DFT results

Calculations on Sc6MgCdC2 [Fm-3m] (-1.5% biaxial strain in the (001) plane) with PBEsol yield a D(E) averaged from about 0.2 eV below to about 0.2 eV above EF of 1.288 states/eV per atom, an E_strain of 2.875 meV/atom and a mean in-plane normal stress in the tension-positive convention of -2.197 GPa.

With revPBE, we obtain for PbSi3C2Ge2 [P3m1] a D(E) averaged from about 0.2 eV below to about 0.2 eV above EF of 0.162 states/eV per atom.

Calculations on Hg2SeTe [P4/mmm] with LDA yield a D(E) averaged from about 0.2 eV below to about 0.2 eV above EF of 0.512 states/eV per atom and a ⟨vF⟩ of 7.308 10⁵ m/s.

With r²SCAN, we obtain for NbFeCa2O6 [P4/mmm] a D(E) averaged from about 0.2 eV below to about 0.2 eV above EF of 0.134 states/eV per atom, a spin polarization ratio near the Fermi energy of -34.43 % and a maximum atom-resolved spin moment of 4.009 Bohr magnetons.

Calculations on TaVO4 [Cmmm] with r²SCAN (remark: doubtful: the average over energy may be far from the value at the Fermi level itself, and can even change the other way) yield a D(E) averaged from about 0.2 eV below to about 0.2 eV above EF of 0.367 states/eV per atom.

Calculations on Fe2RuScO6 [R3] with PBEsol yield a D(E) averaged from about 0.2 eV below to about 0.2 eV above EF of 0.417 states/eV per atom, a spin polarization ratio near the Fermi energy of -80.97 % and a maximum atom-resolved spin moment of 3.568 Bohr magnetons.

With PBEsol, we obtain for Mn2CoFe [Fm-3m] (remark: doubtful) a D(E) averaged from about 0.2 eV below to about 0.2 eV above EF of 0.983 states/eV per atom, a ⟨vF⟩ of 2.533 10⁵ m/s, a spin polarization ratio near the Fermi energy of 76.27 % and a maximum atom-resolved spin moment of 2.290 Bohr magnetons.

With optB88-vdW, we obtain for Bi3InTe3 [R3m] (+1% equibiaxial strain in (0001)) (remark: doubtful: the average over energy may be far from the value at the Fermi level itself, and can even change the other way) a D(E) averaged from about 0.2 eV below to about 0.2 eV above EF of 0.389 states/eV per atom.

With PBE, we obtain for PtW [P4/mmm] a D(E) averaged from about 0.2 eV below to about 0.2 eV above EF of 0.731 states/eV per atom and a ⟨vF⟩ of 4.575 10⁵ m/s.

When Ru2HoGe2 (I4/mmm) is measured, the ordered moment is 6.6 μB (for Ho). Calculations on Ru2HoGe2 [I4/mmm] with PBEsol yield a D(E) averaged from about 0.2 eV below to about 0.2 eV above EF of 1.228 states/eV per atom, a spin polarization ratio near the Fermi energy of -54.57 % and a maximum atom-resolved spin moment of 3.633 Bohr magnetons.

Calculations on Ta2Nb4C3 [C2/m] with PBE yield a D(E) averaged from about 0.2 eV below to about 0.2 eV above EF of 0.335 states/eV per atom.

With LDA, we obtain for TiHfSe4 [C2/m] (-2.25% equibiaxial strain in (001)) a D(E) averaged from about 0.2 eV below to about 0.2 eV above EF of 0.218 states/eV per atom.

With PBEsol, we obtain for Zr2HfN3 [Immm] a D(E) averaged from about 0.2 eV below to about 0.2 eV above EF of 0.316 states/eV per atom.

With vdW-DF-C09, we obtain for Hg2MnGe2 [Fmmm] (remark: not the ground state) a D(E) averaged from about 0.2 eV below to about 0.2 eV above EF of 0.397 states/eV per atom, a spin polarization ratio near the Fermi energy of 44.24 % and a maximum atom-resolved spin moment of 0.743 Bohr magnetons.

With BLYP, we obtain for Ti3TaSi2Ge2 [Pmmm] a D(E) averaged from about 0.2 eV below to about 0.2 eV above EF of 0.610 states/eV per atom.

Calculations on Pd [Fm-3m] (-2% biaxial strain in the (001) plane) with LDA yield a D(E) averaged from about 0.2 eV below to about 0.2 eV above EF of 2.006 states/eV per atom, a ⟨vF⟩ of 3.144 10⁵ m/s, an E_strain of 6.196 meV/atom and a mean in-plane normal stress in the tension-positive convention of -3.950 GPa.

Calculations on FeBN2 [P-3m1] with r²SCAN+rVV10 yield a D(E) averaged from about 0.2 eV below to about 0.2 eV above EF of 0.385 states/eV per atom.

With PBE+D3(BJ), we obtain for Zn3Cu3P4 [P-43m] a D(E) averaged from about 0.2 eV below to about 0.2 eV above EF of 0.400 states/eV per atom.

With PBE, we obtain for HfRhGe [P-62m] (at 2 GPa) a D(E) averaged from about 0.2 eV below to about 0.2 eV above EF of 0.640 states/eV per atom.

Calculations on cubic Laves phase lanthanum dialuminide [Fd-3m] with PW91 yield a D(E) averaged from about 0.2 eV below to about 0.2 eV above EF of 0.651 states/eV per atom.

With r²SCAN+rVV10, we obtain for karelianite (vanadium sesquioxide) (remark: doubtful) a D(E) averaged from about 0.2 eV below to about 0.2 eV above EF of 0.582 states/eV per atom and a spin polarization ratio near the Fermi energy of 98.79 %.

With rev-vdW-DF2, we obtain for bcc gold a D(E) averaged from about 0.2 eV below to about 0.2 eV above EF of 0.288 states/eV per atom, a C11 of 148.4 GPa, a C12 of 159.0 GPa and a C44 of 64.78 GPa.

Calculations on ZnAuNaO2 [I4mm] (external pressure of 7.5 GPa) with PBE+D3(BJ) yield a D(E) averaged from about 0.2 eV below to about 0.2 eV above EF of 0.135 states/eV per atom.

With PBE, we obtain for Ga2TeS [R-3m] a D(E) averaged from about 0.2 eV below to about 0.2 eV above EF of 0.463 states/eV per atom and a ⟨vF⟩ of 7.755 10⁵ m/s.

Calculations on MoZr3N4 [Cmmm] (lattice fixed to that of Ti3MoN4) with PBEsol yield a D(E) averaged from about 0.2 eV below to about 0.2 eV above EF of 0.274 states/eV per atom.

With PBE+D3(BJ), we obtain for WNbS2Se2 [P3m1] (+2% equibiaxial strain in (0001)) a D(E) averaged from about 0.2 eV below to about 0.2 eV above EF of 0.486 states/eV per atom, an E_strain of 10.74 meV/atom and a mean in-plane normal stress in the tension-positive convention of 4.468 GPa.

With LDA, we obtain for rock-salt titanium nitride a D(E) averaged from about 0.2 eV below to about 0.2 eV above EF of 0.390 states/eV per atom and a ⟨vF⟩ of 7.505 10⁵ m/s.

With LAK, we obtain for NiCoFe2 [P4/mmm] (uniaxially strained by +1% along [001]) a D(E) averaged from about 0.2 eV below to about 0.2 eV above EF of 0.896 states/eV per atom, a ⟨vF⟩ of 3.347 10⁵ m/s, a spin polarization ratio near the Fermi energy of -70.59 % and a maximum atom-resolved spin moment of 3.046 Bohr magnetons.

Calculations on TiHf3N4 [Cmmm] (+2% equibiaxial strain in (100)) with PBE yield a D(E) averaged from about 0.2 eV below to about 0.2 eV above EF of 0.377 states/eV per atom, an E_strain of 13.76 meV/atom and a mean in-plane normal stress in the tension-positive convention of 9.761 GPa.

Calculations on Ge2Ti2Te5 [P-3m1] (uniaxially strained by +1% along [11-20]) with rev-vdW-DF2 yield a D(E) averaged from about 0.2 eV below to about 0.2 eV above EF of 0.745 states/eV per atom, an E_strain of 0.536 meV/atom and a uniaxial stress σ (positive in tension) of 0.580 GPa.

With PBE, we obtain for Sn2Au2Ag3Pd [Pm] (-0.5% equibiaxial strain in (010)) a D(E) averaged from about 0.2 eV below to about 0.2 eV above EF of 0.316 states/eV per atom, an E_strain of 0.317 meV/atom and a mean in-plane normal stress in the tension-positive convention of -0.513 GPa.

With PBE, we obtain for LiBiNb2O6 [P4/mmm] a D(E) averaged from about 0.2 eV below to about 0.2 eV above EF of 0.411 states/eV per atom.